First-principles data

MACE-MPA-0 (machine-learned potential) run on GeGaSbS₄ (space group I4̄m2, #119) (remark: without LO-TO splitting) finished: highest-frequency Γ mode without LO–TO splitting = 268 1/cm
DFT-PBEsol run on SnMgN₂ (space group R3m, #160) finished: mass density = 5.047 g/cm3, mean NN distance = 2.047 Å, lattice constant a = 3.405 Å, unit-cell parameter c = 16.81 Å, average Sn-site bond length (first coordination sphere) = 1.992 Å